DFT results

- gas-phase reaction Zn(acnac)2 → Zn(acnac) + acnac, acnac: 4-methylamino-3-penten-2-onato: r2SCAN-D4//PBE0-D3(BJ) (remark: not checked against measurements) bond dissociation enthalpy at 298 K 393.8 kJ/mol
- bare NiSi(010), in the setting Pnma, whose b is the shortest axis, C atom (in C3NiO3; bonded to O and Ni, and to Ni of the surface) of reacted Ni(CO)4 (split into C3NiO3 (on Ni and Si) and CO (on Ni)), coverage 0.89 per nm²: PBEsol ΔSCF on r2SCAN+rVV10 geometries (remark: not checked against measurements; the thin slab distorts; the surface is metastable, as it has a lower form; other products may be lower) core-level C 1s binding-energy shift (relative to C bonded to O and Ni in gaseous Ni(CO)4, after adding the adsorbate-free surface's work function) -3.12 eV
- elementary step SiBr* → Br* + Si* on the Si-terminated TaSi₂(10-12) slab: r2SCAN+rVV10//rev-vdW-DF2 (remark: not checked against measurements) reaction energy (each species adsorbed separately) -0.19 eV
- bare Ru(0001), reaction Hf(NMe2)4 → Hf(NMe2)3* + NMe2* (Hf(NMe2)4 = tetrakis(dimethylamido)hafnium) at a full inhibitor layer of trimethylamine (bound by NMe3 → C3H8N* + ½ H2; 3.2 per nm²), less one molecule per cell,, 1.57 nm² cell, gas at 10 Pa: transition-state theory on rev-vdW-DF2//r2SCAN+rVV10 (remark: not checked against measurements; from a constrained structure, not a true saddle; the inhibitors move aside, over an unknown barrier; the product can fall back, so it assumes a further step that takes 1 s; with estimated vibrations) log10 of the net rate per site in s⁻¹, ignoring competing reactions (150 °C) -15.7, log10 of the net rate per site in s⁻¹, ignoring competing reactions (250 °C) -16.5, log10 of the net rate per site in s⁻¹, ignoring competing reactions (350 °C) -17.0
- C2H6 adsorbed on 4H-SiC(0001), with one H on each top Si atom, coverage 1.02 per nm², intact: ωB97M-V//r2SCAN+rVV10 (remark: not checked against measurements) adsorption energy (negative if bound) -0.19 eV
- gas-phase dissociative electron attachment e⁻ + GeH3(OMe) → GeH2(OMe)⁻ + H: B2GP-PLYP-D3(BJ)//ωB97X-D3(BJ) (remark: not checked against measurements) thermochemical threshold energy at 0 K 1.71 eV
- self-trapped hole center in the peroxide configuration (q = +2) in a low-density (4.75 g/cm³) a-InGaZnO₄ model: DD-PBE0 (remark: a learned potential made the glass; not checked against measurements, and a related check on crystals missed) standard deviation over sites at the top of the valence band of the transition level (+2/0) 0.13 eV, standard deviation over sites at the top of the valence band of the transition level above valence band (+2/0) 0.20 eV
- gas-phase reaction Sn(iPr)(NMe2)3 + NH3 → Sn(NH2)(NMe2)3 + C3H8: transition-state theory on r2SCAN-D4//PBE0-D3(BJ) (remark: not checked against measurements; the barrier from the reactants' complex may be much higher) log10 of the rate per molecule in s⁻¹ under 100 Pa of the co-reactant (200 °C) -14.1, log10 of the rate per molecule in s⁻¹ under 100 Pa of the co-reactant (300 °C) -11.1, log10 of the rate per molecule in s⁻¹ under 100 Pa of the co-reactant (400 °C) -9.0
- water-induced rupture of the Si–Si bond in the model SiGe cluster SiH₂(OH)-Si(SiH₃)₂GeH₃ in aqueous medium, 3 additional explicit water molecules, pure water, direct pathway without an adduct: r2SCAN-D4/SMD//B3LYP-D4 (remark: this method missed its lab check) Gibbs energy of the reactant complex relative to the separated reactants (25 °C) 12.3 kJ/mol, Gibbs energy of the first transition state relative to the separated reactants (Si-O forms, Si-Si breaks and H transfer, 25 °C) 67.8 kJ/mol, Gibbs energy of the intermediate relative to the separated reactants (with the bond broken and a new group on the center, 25 °C) 44.0 kJ/mol, Gibbs energy of the second transition state relative to the separated reactants (H transfer, 25 °C) 39.6 kJ/mol, Gibbs energy of the product complex relative to the separated reactants (25 °C) -67.1 kJ/mol
- BF₃ on TiN(111) covered by a full layer of O at the positions the next N atoms would take, adsorbed without dissociation, 1.08/nm²: rev-vdW-DF2 (remark: not checked against measurements; an idealized termination) adsorption energy (negative if bound) -0.25 eV
- a-In–Ga–Zn–O with cation ratio In:Ga:Zn = 1:1:2, O atom (neighbours Ga at 1.89 Å (which has 4 O), Zn at 1.97 Å (3 O), Zn at 2.13 Å (4 O), In at 2.60 Å (6 O); 3.42 Å from the defect) at an O vacancy (charge +1; the missing O was bonded to 1 In, 1 Ga and 2 Zn; nearest metals Zn at 1.9 Å, Zn at 1.9 Å, In at 2.2 Å, Ga at 2.9 Å and Ga at 3.6 Å): r²SCAN (remark: not checked against measurements; a learned potential made the glass; it may ionize in a larger cell; this form is never the stable one in HSE06) isotropic ¹⁷O hyperfine coupling -28.8 MHz, principal ¹⁷O hyperfine value (smallest in size) -20.7 MHz, principal ¹⁷O hyperfine value (middle in size) -21.0 MHz, principal ¹⁷O hyperfine value (largest in size) -44.8 MHz
- a-SiCN:H with 39 at.% H (modeled as Si₃₆N₂₂C₂₈H₅₄), one CO molecule, lowest-energy site in one cell, centered 2.4 Å from the nearest atom of the pristine glass, shortest contact C–H 2.45 Å: r2SCAN+rVV10 (remark: not checked against measurements; the glass is a bond-switching model; for the intact gas, which may also react with the glass) solution energy (from the free gas, negative if bound) -0.19 eV, zero-point correction to the solution energy 0.04 eV